α-TeO2 [P41212], Rh on Te's site / r2SCAN / QTAIM charge of the Rh atom with the defect in the -5 charge state 0.65 e
rhombohedral LaAlO3 [R-3c], Rh on Al's site / r2SCAN (remark: this charge state isn't settled) / QTAIM charge of the Rh atom with the defect in the +4 charge state 1.85 e / QTAIM charge of the Rh atom with the defect in the +3 charge state 1.88 e / QTAIM charge of the Rh atom with the defect in the +2 charge state 1.82 e / QTAIM charge of the Rh atom with the defect in the +1 charge state 1.63 e / QTAIM charge of the Rh atom with the defect in the 0 charge state 1.37 e / QTAIM charge of the Rh atom with the defect in the -1 charge state 1.05 e
cuprite (Cu2O), Rh incorporated on the Cu sublattice (RhCu) / r2SCAN (remark: this charge state isn't settled) / QTAIM charge of the Rh atom with the defect in the 0 charge state 0.17 e